DFT results

Ge<sub>3</sub>Ni<sub>4</sub>SiY<sub>2</sub> in P-4m2, No. 115, neutral vacancy on the Ni sublattice (V<sub>Ni</sub>) (site 1 of 3), 30 atoms/cell
functional: HSE12s
density of states within about 0.4 eV of the Fermi energy: 0.386 states/eV per atom

In<sub>3</sub>RhSc<sub>3</sub>Sn<sub>2</sub> in P31m, No. 157, neutral vacancy on the Sn sublattice (V<sub>Sn</sub>), 27 atoms/cell
functional: AM05
density of states within about 0.4 eV of the Fermi energy: 0.515 states/eV per atom

Au<sub>2</sub>U in P6/mmm, No. 191, Pt replacing Au (Pt<sub>Au</sub>), on 1 of 24 sublattice sites
functional: r2SCAN meta-GGA
remark: not the ground state
density of states within about 0.4 eV of the Fermi energy: 1.051 states/eV per atom
degree of spin polarisation around E<sub>F</sub>: 34.37 %
net spin magnetic moment per cell: 26.96 Bohr magnetons
largest local spin magnetic moment μ<sub>spin</sub>: 2.558 Bohr magnetons

PRh<sub>3</sub>Y in I4mm, No. 107
functional: r2SCAN meta-GGA
remark: doubtful: the average over energy may be far from the value at the Fermi level itself, and can even change the other way
density of states within about 0.4 eV of the Fermi energy: 0.573 states/eV per atom

GaRu<sub>3</sub>Ti<sub>2</sub> in P-3m1, No. 164
functional: HSE06 hybrid DFT
density of states within about 0.4 eV of the Fermi energy: 0.404 states/eV per atom

AuCa<sub>2</sub>Pd<sub>3</sub>Si<sub>4</sub> in P-4m2, No. 115, In replacing Au (In<sub>Au</sub>), on 1 of 4 sublattice sites
functional: OFR2
density of states within about 0.4 eV of the Fermi energy: 0.444 states/eV per atom

Ca<sub>3</sub>Sr<sub>7</sub> in C2/m, No. 12
functional: HSE06 hybrid DFT
density of states within about 0.4 eV of the Fermi energy: 0.981 states/eV per atom
arithmetic mean of the Voigt and Reuss shear moduli: 6.18 GPa
VRH Young's modulus: 15.97 GPa
Voigt-Reuss-Hill Poisson ratio ν<sub>VRH</sub>: 0.291

Si<sub>2</sub>Ta<sub>2</sub>V in P4/mbm, No. 127, Cr replacing vanadium (Cr<sub>V</sub>), on 1 of 6 sublattice sites
functional: BEEF-vdW
remark: doubtful
density of states within about 0.4 eV of the Fermi energy: 0.626 states/eV per atom
degree of spin polarisation around E<sub>F</sub>: 2.62 %
net spin magnetic moment per cell: 2.345 Bohr magnetons
largest local spin magnetic moment μ<sub>spin</sub>: 1.831 Bohr magnetons

CuNb<sub>5</sub>O<sub>6</sub> in Cm, No. 8, dopants on nearby sites
functional: r2SCAN meta-GGA
density of states within about 0.4 eV of the Fermi energy: 0.299 states/eV per atom

C49 titanium disilicide
functional: vdW-DF3-opt1
density of states within about 0.4 eV of the Fermi energy: 0.291 states/eV per atom

Mg2Ga5 in I4/mmm, neutral Mg-on-Ga antisite (9-fold site), 28-atom cell
functional: HISS
density of states within about 0.4 eV of the Fermi energy: 0.209 states/eV per atom

Ir<sub>7</sub>Ru<sub>9</sub> in P3m1, No. 156, Au replacing Ru (Au<sub>Ru</sub>) (site 8 of 9), dopant: Au, 11.1%
functional: rev-vdW-DF2
density of states within about 0.4 eV of the Fermi energy: 0.929 states/eV per atom